Relaxed structures from a DFT study of interstitial C at the threading screw (c-type) dislocation in AlN (P63mc)

They can include metastable forms and reference structures, such as a clean host or a free molecule. Learned potentials proposed many of the starting structures, and made any amorphous part.

The host after the guest has left (336 Al and 336 N atoms), relaxed in r2SCAN:
672
Lattice="17.0646 -18.8737 2.4891 20.2065 18.8737 -2.4891 0 0 9.9566" pbc="T T T"
N 17.376 11.67 -1.351
N 26.646 11.688 -1.411
N 15.835 14.339 -1.362
N 20.462 11.688 -1.217
N 23.555 11.697 -1.238
N 18.913 14.401 -1.134
N 22.014 14.401 -1.069
Al 14.228 9.887 -1.036
Al 26.666 9.888 -0.858
Al 15.793 12.546 -0.861
Al 15.796 7.218 -0.827
Al 17.348 9.879 -0.778
N 20.455 17.104 -0.836
Al 25.098 7.206 -0.718
Al 20.449 9.884 -0.656
Al 23.554 9.894 -0.683
Al 25.12 12.582 -0.676
Al 18.893 7.185 -0.643
Al 21.998 7.19 -0.604
Al 18.899 12.579 -0.647
Al 22.009 12.584 -0.585
Al 17.333 15.271 -0.566
Al 17.341 4.498 -0.549
Al 23.554 4.497 -0.477
Al 20.445 4.493 -0.446
Al 20.457 15.274 -0.422
Al 18.903 1.803 -0.216
Al 22.016 1.803 -0.192
N 4.906 4.511 -0.122
Al 23.536 -0.879 0.149
Al 32.865 0.747 0.072
Al 1.808 0.881 0.058
Al 4.901 0.886 0.072
Al 35.98 0.857 0.08
N 7.975 4.621 0.087
Al 14.124 -0.928 0.206
Al 7.94 0.932 0.24
N 9.333 2.08 0.166
N 32.7 4.408 0.209
Al 26.601 -0.895 0.336
N 30.204 1.824 0.362
N 9.595 7.214 0.395
Al 15.774 -3.587 0.501
Al 25.093 -3.575 0.538
Al 29.673 -1.287 0.539
Al 6.449 3.601 0.468
N 11.155 9.903 0.535
N 11.073 -4.506 0.605
N 11.155 4.506 0.583
N 29.775 -4.511 0.653
Al 11.059 1.501 0.671
Al 12.673 -3.535 0.829
N 29.584 4.577 0.752
Al 7.975 6.355 0.799
N 12.705 7.205 0.754
Al 26.618 -6.313 0.888
Al 28.111 -3.687 0.947
N 31.435 -1.911 0.946
Al 9.443 3.776 0.874
N 28.15 7.232 0.914
N 14.256 9.896 0.865
N 12.87 1.959 1.039
Al 31.104 3.537 0.995
N 26.62 9.896 1.041
N 15.814 12.585 1.035
N 7.984 -4.484 1.056
N 14.276 4.551 1.097
N 15.811 7.205 1.074
N 17.36 9.888 1.12
Al 11.136 -6.289 1.186
N 9.568 -1.736 1.218
N 26.532 4.568 1.192
Al 11.113 6.306 1.161
N 25.045 7.223 1.178
N 20.445 9.89 1.243
N 23.528 9.908 1.217
N 25.09 12.603 1.226
Al 9.571 -8.991 1.335
Al 29.739 -6.295 1.251
N 4.907 -4.473 1.338
Al 29.736 6.336 1.325
N 18.893 7.176 1.257
N 21.978 7.187 1.297
Al 12.669 9 1.308
N 18.91 12.596 1.251
N 21.998 12.603 1.314
N 17.37 15.299 1.326
N 17.338 4.467 1.351
N 23.508 4.487 1.423
Al 9.572 -3.618 1.51
Al 31.31 -3.625 1.52
N 6.436 -1.772 1.518
N 20.428 4.47 1.455
Al 28.208 9.01 1.492
Al 14.224 11.687 1.45
N 20.462 15.299 1.475
Al 8.02 -6.298 1.557
N 3.356 -1.769 1.648
N 34.378 -1.742 1.569
N 15.766 1.742 1.587
N 25.004 1.781 1.641
N 27.876 1.929 1.552
Al 12.699 3.679 1.558
Al 14.23 6.341 1.572
Al 15.783 9.001 1.611
N 18.873 1.762 1.685
N 21.965 1.768 1.71
Al 26.616 6.359 1.689
Al 25.089 9.008 1.738
Al 17.346 11.674 1.725
Al 26.651 11.665 1.673
Al 15.798 14.356 1.689
Al 28.076 3.753 1.755
Al 17.327 6.29 1.816
Al 18.89 8.981 1.796
Al 21.993 8.99 1.842
Al 23.553 11.691 1.842
Al 6.474 -3.607 1.91
Al 15.766 3.601 1.919
Al 20.434 6.288 1.926
Al 23.533 6.303 1.891
Al 20.45 11.68 1.858
Al 18.903 14.368 1.94
N 17.305 -0.937 2.002
N 20.426 -0.93 2.002
N 1.796 0.924 1.959
N 4.9 0.933 1.977
N 35.943 0.931 1.974
Al 29.38 0.98 1.998
N 32.703 1.025 2.035
Al 25.063 3.618 2.02
Al 22.01 14.377 2.008
Al 3.363 -3.599 2.059
N 14.099 -0.982 2.126
N 23.528 -0.928 2.054
Al 32.712 -0.917 2.141
N 7.943 0.943 2.104
Al 18.874 3.594 2.089
Al 21.976 3.598 2.12
Al 7.891 -0.884 2.214
N 26.577 -0.907 2.205
Al 10.682 -0.721 2.198
Al 14.134 0.942 2.193
Al 20.461 17.063 2.235
N 18.849 -14.382 2.311
N 18.875 -3.618 2.27
N 21.993 -3.614 2.293
Al 1.803 -0.91 2.345
Al 4.899 -0.908 2.319
Al 35.952 -0.911 2.312
N 29.508 -0.772 2.255
Al 17.313 0.904 2.347
N 15.695 -14.402 2.4
N 20.43 -6.298 2.444
N 15.757 -3.625 2.396
N 25.11 -3.607 2.443
Al 20.422 0.904 2.391
Al 23.504 0.912 2.406
Al 26.491 0.928 2.375
N 10.969 0.997 2.43
N 6.467 3.626 2.374
N 17.292 -11.705 2.505
N 20.415 -11.681 2.475
N 18.865 -8.998 2.518
N 17.316 -6.31 2.496
N 23.551 -6.293 2.542
N 23.519 -11.638 2.597
N 15.753 -9.022 2.633
N 21.978 -8.975 2.551
N 14.161 -11.717 2.691
N 25.104 -8.978 2.732
N 14.21 -6.347 2.696
N 12.644 -3.686 2.734
Al 15.746 -1.775 2.736
Al 18.873 -1.788 2.678
Al 21.982 -1.785 2.705
Al 3.351 1.783 2.651
Al 34.373 1.766 2.703
N 9.548 3.7 2.733
N 8.021 6.332 2.699
Al 17.293 -15.304 2.844
Al 20.411 -15.294 2.835
N 26.665 -6.287 2.789
N 28.216 -3.591 2.825
Al 25.079 -1.774 2.834
Al 6.433 1.789 2.761
N 31.257 3.736 2.85
N 12.638 -9 2.893
Al 20.435 -4.481 2.923
Al 14.149 -15.341 3.005
Al 18.863 -12.603 3.019
N 11.053 -11.681 3.015
Al 17.332 -4.488 2.974
Al 23.545 -4.474 3.012
Al 9.488 1.854 3.036
Al 4.901 4.489 2.953
Al 15.749 -12.621 3.123
Al 21.965 -12.582 3.069
Al 17.325 -9.913 3.14
Al 20.424 -9.888 3.103
Al 18.882 -7.192 3.073
Al 21.982 -7.173 3.1
N 11.089 -6.304 3.087
Al 28.228 -1.709 3.088
N 11.154 6.279 3.062
Al 23.517 -9.86 3.218
N 9.531 -8.984 3.234
Al 15.789 -7.22 3.196
N 29.785 -6.264 3.152
Al 14.248 -4.546 3.182
Al 7.972 4.528 3.218
N 29.72 6.343 3.22
N 12.707 8.972 3.208
Al 14.215 -9.917 3.326
Al 25.086 -7.175 3.276
Al 26.638 -4.469 3.282
Al 12.734 -1.963 3.32
Al 31.37 1.984 3.343
Al 32.881 4.543 3.252
N 14.271 11.663 3.349
Al 12.624 -12.632 3.379
N 9.432 -3.723 3.38
N 31.349 -3.517 3.445
N 28.184 9.009 3.391
Al 26.633 -9.868 3.468
Al 12.681 -7.209 3.483
N 7.96 -6.325 3.457
N 12.666 3.521 3.455
N 14.245 6.269 3.467
Al 9.562 7.198 3.465
N 15.808 8.968 3.51
Al 11.118 -9.896 3.637
Al 28.192 -7.172 3.573
N 28.064 3.81 3.604
N 26.588 6.363 3.589
N 25.073 9.01 3.638
Al 11.123 9.893 3.614
N 17.384 11.653 3.622
N 26.636 11.68 3.574
N 15.877 14.323 3.577
Al 11.107 -4.514 3.669
Al 29.733 -4.467 3.719
N 29.644 1.439 3.729
Al 11.07 4.498 3.681
N 17.345 6.261 3.715
N 18.909 8.963 3.696
N 21.997 8.98 3.743
N 23.553 11.702 3.742
Al 9.57 -7.204 3.847
N 6.435 -3.573 3.819
N 10.974 -1.373 3.798
N 15.783 3.557 3.811
Al 29.74 4.565 3.817
N 20.441 6.266 3.826
N 23.527 6.283 3.794
Al 12.659 7.19 3.844
N 20.469 11.677 3.758
N 18.944 14.367 3.838
N 25.065 3.589 3.929
Al 14.225 9.875 3.945
N 22.026 14.398 3.908
N 3.346 -3.57 3.959
N 18.883 3.566 3.988
N 21.979 3.57 4.021
Al 28.201 7.226 3.991
N 7.913 -0.865 4.062
N 32.842 -0.832 4.07
N 14.125 0.862 4.107
Al 26.655 9.89 4.126
Al 15.809 12.532 4.11
N 20.496 17.092 4.136
Al 7.974 -4.589 4.172
Al 9.296 -2.052 4.201
N 1.807 -0.878 4.243
N 4.89 -0.874 4.218
N 35.983 -0.874 4.202
N 17.311 0.871 4.241
N 26.59 0.904 4.241
Al 14.194 4.483 4.151
Al 15.772 7.183 4.151
Al 17.343 9.863 4.2
N 20.433 0.876 4.292
N 23.535 0.883 4.31
Al 12.457 1.763 4.263
Al 28.013 2.068 4.298
Al 26.579 4.623 4.318
Al 18.882 7.178 4.334
Al 25.073 7.235 4.268
Al 20.447 9.877 4.322
Al 23.545 9.902 4.298
Al 18.91 12.557 4.332
Al 25.119 12.587 4.303
Al 4.906 -4.497 4.418
Al 31.346 -1.876 4.364
Al 17.311 4.487 4.427
Al 21.986 7.192 4.376
Al 22.01 12.582 4.394
Al 17.382 15.223 4.406
Al 20.429 4.491 4.532
Al 23.53 4.505 4.501
N 15.813 -1.83 4.632
N 18.904 -1.815 4.578
N 22.025 -1.808 4.607
Al 34.416 -1.819 4.581
N 3.386 1.812 4.551
Al 15.708 1.797 4.606
N 34.473 1.823 4.599
Al 20.474 15.263 4.553
N 17.299 -15.262 4.744
N 20.419 -15.26 4.736
Al 3.356 -1.807 4.731
Al 6.44 -1.805 4.654
N 25.184 -1.796 4.738
N 6.52 1.813 4.662
N 20.455 -4.498 4.825
Al 18.865 1.801 4.756
Al 21.983 1.805 4.796
Al 25.082 1.822 4.773
N 14.168 -15.251 4.898
N 18.87 -12.58 4.92
N 17.34 -4.513 4.873
N 23.586 -4.489 4.916
N 9.699 1.861 4.893
N 4.935 4.502 4.856
N 15.75 -12.583 5.023
N 21.983 -12.566 4.97
N 17.326 -9.904 5.04
N 20.437 -9.883 5.004
N 18.889 -7.199 4.974
N 22.005 -7.181 5.002
N 28.453 -1.776 5.047
Al 1.829 0.884 5.035
Al 36.015 0.877 5.041
Al 17.307 -17.094 5.139
N 23.547 -9.866 5.118
N 15.791 -7.237 5.095
N 14.274 -4.62 5.078
Al 17.356 -0.888 5.074
Al 20.456 -0.888 5.079
Al 23.581 -0.88 5.131
Al 4.939 0.883 5.061
N 8.055 4.519 5.109
N 14.206 -9.888 5.224
N 25.123 -7.186 5.175
N 26.715 -4.49 5.176
N 12.92 -2.079 5.154
Al 14.313 -0.932 5.231
Al 8.131 0.925 5.169
Al 33.004 0.892 5.179
N 31.606 2.065 5.202
N 32.893 4.606 5.151
N 12.638 -12.539 5.268
Al 18.898 -3.583 5.349
Al 26.777 -0.873 5.258
Al 18.863 -14.399 5.388
N 26.668 -9.883 5.366
N 12.653 -7.208 5.385
Al 22.007 -3.577 5.37
N 9.608 7.198 5.363
Al 15.754 -14.407 5.475
N 11.089 -9.881 5.537
N 28.238 -7.197 5.472
Al 20.441 -6.277 5.523
Al 15.8 -3.601 5.462
Al 25.124 -3.564 5.533
Al 29.946 1.218 5.526
Al 6.475 3.583 5.462
N 11.155 9.884 5.513
Al 17.323 -11.706 5.582
Al 20.421 -11.688 5.552
Al 18.881 -8.991 5.594
Al 21.978 -8.971 5.631
Al 17.344 -6.293 5.57
Al 23.548 -6.269 5.621
N 11.095 -4.503 5.569
N 29.842 -4.516 5.615
N 11.177 4.501 5.575
Al 23.511 -11.663 5.684
Al 15.793 -9.013 5.711
N 9.54 -7.195 5.747
Al 11.191 -1.503 5.652
N 29.746 4.545 5.699
N 12.702 7.189 5.74
Al 14.225 -11.684 5.761
Al 25.085 -8.974 5.808
Al 14.273 -6.354 5.789
Al 9.577 3.53 5.796
Al 8.015 6.298 5.77
N 14.259 9.876 5.843
Al 26.652 -6.274 5.86
Al 12.807 -3.775 5.864
Al 28.246 -3.538 5.857
Al 31.408 3.753 5.919
N 28.182 7.215 5.89
Al 12.68 -8.996 5.972
N 9.381 -1.958 6.014
N 14.265 4.48 6.034
N 15.807 7.18 6.047
N 26.641 9.905 6.025
N 15.845 12.534 6.009
Al 11.121 -11.668 6.101
N 7.972 -4.547 6.076
N 17.368 9.864 6.098
Al 11.135 -6.302 6.151
Al 29.744 -6.294 6.234
N 31.496 -1.908 6.216
N 12.681 1.732 6.201
N 28.274 1.854 6.199
N 26.634 4.522 6.208
Al 11.111 6.285 6.151
N 18.901 7.168 6.235
N 25.079 7.204 6.167
N 20.455 9.881 6.223
N 23.543 9.902 6.198
N 18.926 12.573 6.233
N 25.106 12.61 6.202
Al 9.573 -8.985 6.311
N 4.909 -4.466 6.317
N 17.344 4.469 6.33
Al 29.775 6.316 6.287
N 21.993 7.178 6.277
Al 12.671 8.985 6.287
N 22.011 12.597 6.293
N 17.404 15.25 6.312
N 20.447 4.466 6.434
N 23.55 4.469 6.402
Al 14.235 11.666 6.422
Al 9.551 -3.678 6.538
Al 31.354 -3.728 6.549
N 34.522 -1.83 6.469
N 15.819 1.769 6.51
Al 12.677 3.614 6.488
Al 14.226 6.295 6.526
Al 28.224 9.004 6.468
N 20.482 15.289 6.453
Al 8.014 -6.335 6.559
N 3.381 -1.767 6.632
N 6.487 -1.743 6.55
Al 28.239 3.635 6.648
Al 15.784 8.981 6.585
Al 30.055 -0.899 6.723
N 18.903 1.765 6.658
N 22.019 1.766 6.696
N 25.171 1.756 6.671
Al 26.661 6.33 6.68
Al 25.108 9.003 6.718
Al 17.362 11.647 6.706
Al 26.678 11.691 6.651
Al 15.839 14.289 6.696
Al 17.332 6.288 6.794
Al 18.899 8.971 6.775
Al 22.005 8.984 6.821
Al 20.465 11.67 6.839
Al 23.569 11.69 6.819
Al 6.482 -3.6 6.889
N 1.834 0.922 6.936
N 36.019 0.909 6.946
Al 15.776 3.604 6.897
Al 20.445 6.284 6.905
Al 23.554 6.292 6.87
Al 18.929 14.347 6.921
N 17.344 -17.06 7.037
Al 3.372 -3.597 7.042
N 17.353 -0.935 6.98
N 20.46 -0.927 6.979
N 23.585 -0.926 7.024
N 33.036 0.831 7.022
N 4.949 0.934 6.957
Al 25.125 3.607 7.011
Al 22.029 14.373 6.987
Al 33.032 -0.996 7.139
N 14.307 -0.947 7.097
N 8.155 0.98 7.09
Al 18.889 3.596 7.064
Al 22.004 3.596 7.103
N 18.893 -3.616 7.25
Al 8.117 -0.941 7.16
N 26.776 -0.95 7.169
Al 11.58 0.709 7.186
Al 14.368 0.88 7.207
Al 20.493 17.054 7.22
N 18.874 -14.378 7.29
N 22.009 -3.61 7.27
Al 1.832 -0.912 7.324
Al 4.94 -0.906 7.303
Al 36.016 -0.934 7.295
Al 17.359 0.906 7.321
Al 26.82 0.954 7.315
N 15.754 -14.376 7.378
N 20.44 -6.299 7.423
N 15.781 -3.627 7.368
N 25.132 -3.606 7.429
N 11.278 -1.008 7.418
Al 20.459 0.907 7.368
Al 23.592 0.913 7.38
N 6.49 3.622 7.358
N 17.314 -11.693 7.483
N 20.431 -11.684 7.455
N 18.876 -8.996 7.496
N 21.989 -8.983 7.531
N 17.329 -6.309 7.472
N 23.557 -6.293 7.521
N 23.544 -11.671 7.581
N 15.769 -9.002 7.613
Al 3.383 1.784 7.627
N 14.209 -11.657 7.665
N 25.106 -8.992 7.707
N 14.228 -6.331 7.69
N 12.703 -3.702 7.723
N 28.243 -3.677 7.749
Al 18.904 -1.785 7.66
Al 22.015 -1.779 7.679
Al 34.495 1.741 7.73
Al 6.508 1.772 7.697
N 9.606 3.683 7.702
N 8.034 6.341 7.662
Al 17.325 -15.298 7.826
Al 20.433 -15.294 7.813
N 26.666 -6.322 7.753
Al 15.82 -1.791 7.757
Al 25.141 -1.755 7.779
Al 31.499 1.667 7.751
N 31.267 3.539 7.791
N 12.647 -8.984 7.872
Al 17.347 -4.491 7.949
Al 20.448 -4.48 7.901
Al 4.913 4.482 7.935
Al 14.218 -15.292 7.971
Al 18.877 -12.6 7.998
N 11.09 -11.657 8.005
Al 23.555 -4.471 7.992
Al 12.763 -1.857 8.028
Al 15.772 -12.6 8.097
Al 21.979 -12.592 8.051
Al 17.334 -9.905 8.12
Al 20.432 -9.891 8.082
Al 18.89 -7.191 8.051
Al 21.988 -7.178 8.079
N 11.094 -6.279 8.053
N 29.783 -6.307 8.135
Al 8.001 4.541 8.147
N 11.158 6.301 8.053
Al 23.527 -9.882 8.195
N 9.539 -8.968 8.213
Al 15.802 -7.209 8.184
Al 25.085 -7.191 8.25
Al 14.278 -4.529 8.209
Al 26.644 -4.516 8.23
N 29.726 6.259 8.187
N 12.709 8.985 8.186
Al 14.235 -9.885 8.309
Al 28.141 -1.914 8.273
Al 9.522 1.96 8.289
Al 32.842 4.429 8.267
N 14.266 11.672 8.322
Al 12.697 -12.546 8.376
Al 26.633 -9.886 8.444
N 31.42 -3.735 8.412
N 9.584 -3.523 8.436
N 12.819 3.72 8.358
N 14.285 6.325 8.427
Al 9.563 7.202 8.449
N 28.192 8.984 8.366
Al 12.686 -7.194 8.458
N 8.001 -6.269 8.454
N 29.869 -1.2 8.514
N 15.818 8.99 8.486
Al 11.125 -9.878 8.619
Al 28.187 -7.195 8.556
N 28.15 3.538 8.556
Al 11.143 4.514 8.641
N 26.63 6.295 8.571
N 25.09 8.992 8.614
Al 11.121 9.891 8.592
Al 11.179 -4.498 8.668
Al 29.751 -4.518 8.71
N 17.357 6.273 8.696
N 18.912 8.97 8.676
N 22.001 8.98 8.721
Al 9.587 -7.186 8.837
N 6.467 -3.559 8.78
N 11.282 1.369 8.778
N 15.814 3.571 8.807
Al 29.754 4.47 8.8
N 20.45 6.268 8.804
N 23.54 6.273 8.768
Al 12.676 7.206 8.81
N 3.368 -3.572 8.94
N 25.088 3.568 8.901
N 33.046 -0.973 8.972
N 18.903 3.568 8.963
N 21.996 3.57 8.999
Al 28.218 7.196 8.974
Al 8.054 -4.484 9.13
Al 31.521 -1.981 9.068
N 8.128 -0.862 9.075
N 14.343 0.863 9.053
Al 14.276 4.591 9.15
Al 9.794 -1.763 9.233
N 1.833 -0.882 9.223
N 4.946 -0.873 9.196
N 36.02 -0.901 9.197
N 17.368 0.872 9.22
N 26.787 0.884 9.228
Al 12.96 2.052 9.184
N 20.459 0.876 9.266
N 23.577 0.877 9.271
Al 26.652 4.524 9.259
Al 4.938 -4.489 9.393
N 31.218 1.167 9.465
N 3.355 1.813 9.526
Al 34.479 -1.871 9.62
Al 6.545 -1.799 9.571
N 18.874 -1.813 9.56
N 21.993 -1.809 9.579
N 6.442 1.829 9.592
Al 15.816 1.804 9.647
N 34.397 1.764 9.623
N 17.309 -15.267 9.728
N 20.432 -15.259 9.714
Al 3.394 -1.806 9.703
N 15.735 -1.815 9.659
N 25.092 -1.803 9.676
Al 25.16 1.804 9.699
Al 28.285 1.959 9.672
N 20.438 -4.498 9.803
N 14.181 -15.294 9.878
N 18.869 -12.58 9.899
N 17.313 -4.507 9.852
N 23.557 -4.497 9.893
N 12.554 -1.863 9.885
N 15.745 -12.591 9.999
N 21.986 -12.572 9.951
N 17.315 -9.9 10.021
N 20.431 -9.884 9.983
N 18.876 -7.197 9.953
N 21.993 -7.185 9.979
Al 17.348 -17.1 10.121
N 23.54 -9.873 10.093
N 15.763 -7.214 10.082
N 26.64 -4.575 10.132
N 14.194 -4.525 10.1
N 28.004 -2.028 10.097
Al 17.318 -0.886 10.063
Al 20.434 -0.887 10.057
N 14.194 -9.906 10.211
N 25.1 -7.211 10.15
N 12.629 -12.616 10.282
N 26.664 -9.884 10.346
Al 18.88 -3.583 10.326
Al 21.989 -3.577 10.348
Al 18.869 -14.399 10.367
N 12.637 -7.208 10.356
Al 15.749 -14.413 10.453
Al 20.421 -11.69 10.531
N 11.085 -9.903 10.518
N 28.224 -7.204 10.457
Al 20.431 -6.278 10.5
Al 17.316 -11.707 10.56
Al 18.874 -8.991 10.573
Al 21.974 -8.974 10.607
Al 17.329 -6.289 10.553
Al 23.535 -6.276 10.596
Al 23.515 -11.667 10.654
Al 15.776 -9.007 10.693
N 9.544 -7.195 10.734
Al 14.212 -11.713 10.751
Al 25.075 -8.986 10.787
Al 14.23 -6.305 10.762
Al 12.671 -8.999 10.951
Al 11.108 -11.701 11.076
N 17.311 -17.072 12.021
